Calculated properties

1. Mo2NbN3 (space group Immm): WC electronic density of states near the Fermi level (within about 0.2 eV) 0.618 states/eV per atom
2. PbNbCSn (space group P3m1), at 3 GPa: DFT (PBE) electronic density of states near the Fermi level (within about 0.2 eV) 0.664 states/eV per atom, average v_F 3.765 10⁵ m/s
3. NbAl2 (space group P6/mmm): revPBE electronic density of states near the Fermi level (within about 0.2 eV) 0.614 states/eV per atom, average v_F 4.035 10⁵ m/s
4. ordered W0.5Mo1.5Ta0.5Nb0.5 (space group Cmm2): DFT (PBEsol) electronic density of states near the Fermi level (within about 0.2 eV) 0.512 states/eV per atom